First-principles data

At the PBEsol level, HoRh2B2C (I4/mmm) (remark: not the ground state) shows a ΔH_f of -0.57 eV per atom.

At the r²SCAN level, CaIr2Sn2 (P4/nmm) shows a ΔH_f of -0.50 eV per atom.